Simulation summary

According to HSE06 on r²SCAN geometries, an O atom (bonded to 3 In and 1 Zn at 2.09 to 2.35 Å) in a-InGaZnO4 obtained at a quenching rate of 270 K ps⁻¹ (melt-quench model no. 5, without defects) (remark: such values missed their lab check; a learned potential made the glass) has an electric quadrupole coupling constant C_Q of the O-17 nucleus of -3.84 MHz.